Computed values

* Cr3Au5 (Cmmm): PBEsol (remark: not the ground state) E_f 0.2 eV atom⁻¹
* MgYPt2Si2 (P-3m1): PBEsol E_f -1.0 eV atom⁻¹
* PtAu (P4/nmm): WC (remark: doubtful: it includes the strain energy of another functional's geometry) E_f 0.0 eV atom⁻¹
* SnPo (F-43m): LDA E_f 0.2 eV atom⁻¹
* Al2Ga4AsP5 (P1): PBEsol E_f -0.4 eV atom⁻¹
* MgZnIn (P-6m2): rVV10 (remark: doubtful: it includes the strain energy of another functional's geometry) E_f 0.0 eV atom⁻¹
* LiCrCoIO6 (R3): HSE06 (remark: doubtful: it includes the strain energy of another functional's geometry) E_f -1.2 eV atom⁻¹
* Zr2TiV6Mn3 (Immm): r2SCAN E_f 0.1 eV atom⁻¹